formula  case  functional  remark  result
bare Co(0001)  reaction [C5H14NSi]* + CoCp2 → C5H5* + [C5H14NSi]Co(C5H5)* (CoCp2 = bis(cyclopentadienyl)cobalt) at a full inhibitor layer of (dimethylamino)trimethylsilane (bound by SiMe3(NMe2) → SiC5H14N* + ½ H2; 2.0 per nm²), less one molecule per cell,, 1.47 nm² cell  r²SCAN+rVV10  not checked against measurements; from a constrained structure, not a true saddle  E_TS − E(separated reactants) 1.27 eV; activation energy from the adsorbed state 2.41 eV
acetone adsorbed on TiN(111), with a full layer of O in the places of the next N  molecular adsorption, coverage 1.08 nm⁻²  rev-vdW-DF2  an idealized termination; a bond of the surface opens  shortest O_ads–Ti_surf bond distance 1.97 Å
gas-phase ion-pair formation e⁻ + WF5(OiPr) → WF5⁻ + OiPr⁺ (rearranged) + e⁻  -  B2GP-PLYP-D3(BJ)//ωB97X-D3(BJ)  not checked against measurements  reaction threshold energy from thermochemistry at 0 K 7.57 eV
o-phase Hf0.5Zr0.5O2 MIM stack (TiN(111) electrodes, O excess of 5.6 atoms nm⁻²)  O atom (bonded to 2 Hf at 2.11 to 2.27 Å and 2 Zr at 2.19 to 2.23 Å; 2.6 Å from the defect's centre; 4.1 Å into the orthorhombic Hf0.5Zr0.5O2 from the electrode's outer plane that the polarization points away from) at interstitial H (2.2 Å into the orthorhombic Hf0.5Zr0.5O2 from the electrode's outer plane that the polarization points away from) in a stack  LAK ΔSCF on r²SCAN geometries  atoms' shifts narrowly missed their lab check; one small model of the interface; the oxide has a head-to-head domain wall; the shift's zero is unsure by a few tenths of an eV  core-level O 1s binding-energy shift (relative to the mean line 3 to 5.5 Å from the metal in the orthorhombic Hf0.5Zr0.5O2 without the defect) -0.24 eV